## ZrAuAl (F-43m), -1% biaxial strain in the (001) plane
HSE06 results
calculated band gap: 0.8 eV

## tetragonal TaNiCu₂ (P4mm)
PBEsol results
minimum optical phonon frequency ω_min at the Γ point (imaginary modes negative): 128.2 cm^-1

## HfAg2 (P6/mmm)
PBEsol results
elastic stiffness c13: 68.64 GPa
elastic stiffness c33: 233.8 GPa
elastic stiffness c44: 31.71 GPa
ν_H: 0.334
polycrystalline longitudinal sound velocity: 4.014 km s⁻¹
shear sound speed (polycrystalline): 2.003 km s⁻¹

## hexagonal SrCuGe (P6₃/mmc)
BEEF-vdW results
density of states within about 0.2 eV of the Fermi energy: 0.862 states/eV per atom

## tetragonal WRu₃ (P4/mmm)
PBEsol results
remark: doubtful
average v_F: 4.549 10⁵ m/s

## monoclinic Bi₄PdRh (P2/m)
r²SCAN+D3(BJ)-ATM results
remark: doubtful: the cell and its end members may not have kept one structure
E_mix (ref. Bi₂Pd and Bi₂Rh, both I4/mmm): -18.33 meV per atom

## hexagonal Ba₂NiZnAs₂ (P6̄m2)
PBEsol results
minimum optical phonon frequency ω_min at the Γ point (imaginary modes negative): 48.90 cm^-1

## orthorhombic Mg₄ZnS₂Te₃ (Imm2)
PBEsol results
formation energy from the elements: -0.9 eV atom⁻¹